DFT results

With r2SCAN, we obtain for PbSn<sub>4</sub>Te<sub>5</sub> (I4/mmm) a calculated E<sub>g</sub> of 0.30 eV.